ωB97M-V//PBE0-D3(BJ) predicts that the gas-phase reaction SnCl3(NH2) → SnCl3 + NH2 (remark: not checked against measurements) has a bond dissociation enthalpy at 298 K of 298.6 kJ/mol, a Gibbs energy of reaction at 298 K and 1 bar of 254 kJ/mol, a Gibbs energy of reaction at 500 K and 1 bar of 223 kJ/mol and a Gibbs energy of reaction at 700 K and 1 bar of 192 kJ/mol.
ωB97M(2)//PBE0-D3(BJ) predicts that the gas-phase reaction HfCl3(NEtMe) → HfCl3 + NEtMe (remark: not checked against measurements) has a bond dissociation enthalpy at 298 K of 411.4 kJ/mol.